Q: What does DFT (r2SCAN) give for SnWTi6 (No. 38)?
A: The shear modulus is 47.7 GPa, the Young's modulus is 127 GPa, the Poisson ratio is 0.33, the density is 7.07 g/cm³, the hydrostatic bulk modulus is 127 GPa and the universal anisotropy index is 1.3.

Task: estimate the DFT (r2SCAN) result for Pt4NiLa2Si3 (No. 115).
Answer: shear modulus 36.8 GPa, Young's modulus 102 GPa, Poisson ratio 0.39, density 11 g/cm³, hydrostatic bulk modulus 151 GPa and universal anisotropy index 1.5

Q: What does DFT (r2SCAN) give for platinum(II) sulfate (No. 84)?
A: The shear modulus is 17.9 GPa, the Young's modulus is 46.2 GPa, the Poisson ratio is 0.29, the density is 5.87 g/cm³, the hydrostatic bulk modulus is 28.6 GPa and the universal anisotropy index is 3.1.

Task: estimate the r2SCAN+rVV10 result for ordered Ba3BiAs0.5P0.5 (No. 14).
Answer: shear modulus 11.7 GPa, Young's modulus 30.8 GPa, Poisson ratio 0.32, density 5.10 g/cm³, hydrostatic bulk modulus 27.5 GPa and universal anisotropy index 0.43